Calculated properties

DFT-r2SCAN gives monoclinic SnPtSe$_{4}$ (P2/m) a mean bond length between the Se site and its 3 nearest neighbours of 2.663 angstrom.